First-principles data

With DFT (r2SCAN), we obtain for MgAl2GeAs4 (Pmn21) a bulk modulus K of 67 GPa.

With hybrid DFT (HSE06), we obtain for GaIrTeO6 (P42nm) a calculated energy gap of 1.4 eV.